Simulation summary

r²SCAN+rVV10 run on clean (1̄11) face of HfO₂ in the monoclinic phase, O atom (bonded to C; 2.9 Å above the adsorbate-free surface's top heavy atom; one of 2 alike) of intact adsorbed Mo(CO)6, coverage 0.76 per nm² finished: interatomic distance between bonded O and C atoms = 1.14 Å
transition-state theory on rev-vdW-DF2//r²SCAN+rVV10 run on amorphous Si₃N₄ surface with 4.3 NH₂ and 4.3 NH groups per nm² after MoO₂Br₂ reacts with N-H* to form N-MoO₂Br* and release HBr, reaction MoO2Br* + H2 → MoHOBr(OH)*, 1.16 nm² cell, gas at 10 Pa (remark: not checked against measurements; a lower path may exist; its edge-sharing tetrahedra may be unusually reactive; one patch of a glass that a learned potential made; the precursor's own reaction is doubtful; the slab has a lower form; with estimated vibrations) finished: log10 of the first-order rate constant for reaction of the adsorbed species, in s⁻¹, at 250 °C = -9.1
DFT (r2SCAN) run on D03 Cu₃Al (remark: not checked against measurements; the lattice has imaginary phonons at 295 K in one or more functionals) finished: (ħω_p)² = 85.7 eV²
hybrid DFT (HSE06) run on zincite (zinc oxide), C atom occupying an O lattice site (C_{O}), charge 0, spin 1, about C1 symmetry, nucleus: O with 4 Zn at 1.98 to 2.01 Å, 3.15 Å from the atom with the most spin finished: isotropic ¹⁷O hyperfine constant A_iso = -12.5 MHz, anisotropic ¹⁷O hyperfine coupling constant b (A∥ = a + 2b) = -3.99 MHz, site spin magnetisation (Voronoi-cell integration) = 0.047 electrons, s-orbital spin population in the atom's PAW sphere = 0.003 electrons, net p-electron spin within the atom's projector augmented-wave sphere = 0.040 electrons
DFT (r2SCAN) run on gallium zinc oxide (amorphous, 5 Ga per 1 Zn), Ga atom (neighbours O at 1.81, 1.83, 1.85 and 1.86 Å; nearest metal Zn at 2.83 Å; 2.97 Å from the defect) at interstitial H (charge 0; as H on metal; nearest metals Zn at 1.9 Å, Ga at 2.2 Å, Ga at 2.8 Å, Ga at 2.9 Å and Ga at 3.0 Å) (remark: a learned potential made the glass; this form is never the stable one in HSE06) finished: s-orbital spin population in the atom's PAW sphere = -0.001 electrons, α minus β p-electron population in the atom's PAW sphere = -0.001 electrons, net spin of d character in the atom's projector augmented-wave sphere = 0.001 electrons
harmonic transition-state theory on RPBE//rev-vdW-DF2 run on dissociation of adsorbed AlH₂F into adsorbed AlH₂ and F on the Al/Co-terminated CoAl(110) surface finished: 200 °C forward rate constant, log10(k/s⁻¹) = -3.7, 300 °C forward rate constant, log10(k/s⁻¹) = -1.0, 400 °C forward rate constant, log10(k/s⁻¹) = 1.0, 300 °C reverse rate constant per site at unit coverages, log10(k/s⁻¹) = 12.4, common logarithm of the reaction probability per molecule striking the surface from the gas at 300 °C = 0.0
PBE0-D3(BJ) on r²SCAN+rVV10 geometries run on a-Ta₂O₅, reaction Ta-O + NH3 → Ta-NH2 + H-O of one molecule with one Ta-O bond, at one 2.04 Å bond picked for a low transition state, with the attacked Ta bonded to 6 O, and the leaving O to 2 Ta at an angle of 159° to the bond (remark: the same calculation in r2SCAN+rVV10 missed its lab check on reaction energies; a learned potential made the glass; other bonds change too; the search is unsure in glasses with a metal; the attacked bond doesn't fully break; includes a lasting rearrangement of the glass) finished: energy of reaction from the separated gas molecule and glass, negative when energetically favored = -0.20 eV
ωB97M-V//ωB97X-D3(BJ) run on gas-phase dissociative ionization e⁻ + GeCl2(NMe2) → GeCl2 + NMe2⁺ + 2 e⁻ (remark: not checked against measurements; a ground state's spin is unsure; the ion is taken intact, though it has a lower isomer) finished: thermochemical threshold E_th(0 K) = 9.97 eV
r²SCAN+rVV10 run on clean rutile TiO₂(110) surface after O → 2 F exchange at 7.8 O sites per nm², 1.15 nm² cell (remark: a rebuilt layer, which a real surface needn't reach; from a provisional projection; sensitive to the slab's thickness) finished: initial-state average ICOHP of the back bonds to O left unbroken, for surface Ti that gains 2 added F neighbors = -4.71 eV, final-state average ICOHP of the unbroken back bonds to O of surface Ti atoms having 2 added F neighbors = -4.91 eV
DFT (r2SCAN) run on Ga-doped rocksalt Al₀.₇₅Sc₀.₂₅N with 50% of the cation sites substituted, stress-free, one quasi-random Ga24Sc12Al12N48 cell finished: unit-cell dimension a = 4.258 Å
HSE06 (relaxed in HSE06) run on H interstitial in an amorphous Ga-Zn mixed oxide (Ga:Zn = 1:5 by moles of metal), 150-atom sample no. 4 (remark: a learned potential made the glass; the activation energy is too high, to judge by measurements) finished: long-range migration barrier from the lowest-energy site, charge state +1 = 1.03 eV
r²SCAN-D4//ωB97X-D3(BJ) run on AgCl(C₂H₄)(g) dissociating to AgCl(g) and C₂H₄(g) (remark: not checked against measurements) finished: 0 K bond dissociation energy = 1.34 eV